## the aqueous cleavage of the Si-Si bond of Si(OH)3-SiH3 (a cluster model of silicon) by HF2⁻, 2 further explicit waters, etchant at 1 mol/L, associative path
LC-ωPBE-D3(BJ)/SMD//B3LYP-D4 results
remark: this method missed its lab check
Gibbs energy barrier at 25 °C (largest rise from the reactants or any minimum reached first): 73.5 kJ/mol
log10 of the Eyring rate per bond in s⁻¹ (25 °C, 1 mol/L of etchant): -0.1

## aqueous cleavage of the Hf-O bond of Hf(OH)3-OZr(OH)3 (a cluster model of doped or mixed HfO2) by F⁻, 3 further explicit waters, etchant at 1 mol/L, a path on which the metal first binds the new group
ωB97M-V/C-PCM//B3LYP-D4 results
remark: this method missed its lab check; the metal has fewer neighbors than in many solids, so may react far more easily than its film; the metal may hold too few waters; ωB97M-V's barriers on metals are below measured ones; forms with a further bridge, which can be much lower, were left out
Gibbs energy barrier at 25 °C (largest rise from the reactants or any minimum reached first): 72.3 kJ/mol
log10 of the Eyring rate per bond in s⁻¹ (25 °C, 1 mol/L of etchant): 0.1

## Si-C cleavage by F⁻(aq) in Si(OH)3-CH2SiH3 (cluster model for SiC or SiCO), 3 further explicit waters, etchant at 1 mol/L, associative path
DLPNO-CCSD(T)/CBS//B3LYP-D4 plus ωB97M-V/SMD solvation results
remark: this method missed its lab check
Gibbs energy barrier at 25 °C (largest rise from the reactants or any minimum reached first): 136.8 kJ/mol
log10 of the Eyring rate per bond in s⁻¹ (25 °C, 1 mol/L of etchant): -11.2

## the aqueous cleavage of the Si-N bond of Si(NH2)3-NHSi(NH2)3 (a cluster model of silicon nitride) by OH⁻, 3 further explicit waters, etchant at 1 mol/L, associative path
LC-ωPBE-D3(BJ)/SMD//B3LYP-D4 results
remark: this method missed its lab check; ωB97M-V's Si-N barriers are far below those from measured etch rates
Gibbs energy barrier at 25 °C (largest rise from the reactants or any minimum reached first): 77.6 kJ/mol
log10 of the Eyring rate per bond in s⁻¹ (25 °C, 1 mol/L of etchant): -0.8

## Si-Si oxidation in Si(OH)3-SiH3 (Si cluster model) by aqueous H2O2 + HF, 3 further explicit waters, etchant at 1 mol/L, its parts already together, an alternative to the lowest path found, multistep oxidation
ωB97M-V/SMD//B3LYP-D4 results
remark: this method missed its lab check
Gibbs energy barrier at 25 °C (largest rise from the reactants or any minimum reached first): 105.3 kJ/mol

## acid hydrolysis of the Si–Br bond in SiH2(SiH3)–Br (a cluster model of halogen-etched silicon) by H3O⁺ in aqueous solution, 3 further explicit waters, etchant at 1 mol/L, associative path
r²SCAN-D4/SMD//B3LYP-D4 results
remark: this method missed its lab check; rough, as its top isn't a saddle; probably too high, as the hydronium must stay beside the bond
Gibbs energy barrier at 25 °C (largest rise from the reactants or any minimum reached first): 55.0 kJ/mol
log10 of the Eyring rate per bond in s⁻¹ (25 °C, 1 mol/L of etchant): 3.2

## HF-mediated Ge–Si bond scission in the SiGe model cluster GeH(SiH3)F-SiH3 in water, 3 further explicit waters, etchant at 1 mol/L, an alternative to the lowest path found, direct path with no adduct
LC-ωPBE-D3(BJ)/SMD//B3LYP-D4 results
remark: this method missed its lab check; ωB97M-V's barriers for Ge and SiGe are far above those from measured etch rates
Gibbs energy barrier at 25 °C (largest rise from the reactants or any minimum reached first): 162.2 kJ/mol

## the aqueous cleavage of the Si-N bond of Si(NH2)2-NH in the ring Si(NH2)2NH(SiH2NH) (a cluster model of silicon nitride) by HF, 3 further explicit waters, etchant at 1 mol/L, associative path
ωB97M-V/SMD//B3LYP-D4 results
remark: this method missed its lab check; probably overstates the barrier, as another protonated group would leave first; ωB97M-V's Si-N barriers are far below those from measured etch rates
Gibbs energy barrier at 25 °C (largest rise from the reactants or any minimum reached first): 20.8 kJ/mol
log10 of the Eyring rate per bond in s⁻¹ (25 °C, 1 mol/L of etchant): 9.1